Within r²SCAN, a V2RuBaO8(10-10) slab (space group P-3m1) (14.3-Å-thick slab) is found to have a surface energy per unit area of 1.35 J/m2.

Within r²SCAN, a TaBa2As3(100) slab (space group Cmcm) (12.8-Å-thick slab) is found to have a surface energy per unit area of 0.62 J/m2.

Within HSE12, a PbCa2Br6(10-10) slab (space group P-31m) (12.6-Å-thick slab) (remark: doubtful: it includes the strain energy of another functional's geometry) is found to have a surface energy per unit area of 0.31 J/m2.

Within r²SCAN, the (010) surface of Y2IrGe (space group P21/m) (8.2 Å film) is found to have a surface energy per unit area of 1.34 J/m2.

The (100) surface of Rb2RuCl4Br2 (space group I4/mmm) (10.7 Å film) was studied in MACE-MPA-0 (machine-learned potential), where its surface energy per unit area equals 0.09 J/m2.

a Zn2WTi5(100) slab (space group I4/mmm) (6.8-Å-thick slab) was studied in PBEsol, where its surface energy per unit area equals 2.11 J/m2.

a Cu5PtSc6(010) slab (space group Cmmm) (20.5-Å-thick slab) was studied in PET-OMat-S (machine-learned potential), where its surface energy per unit area equals 1.16 J/m2.

a D03 WTa3(110) slab (space group Fm-3m) (6.9-Å-thick slab) was studied in PBEsol, where its surface energy per unit area equals 2.87 J/m2.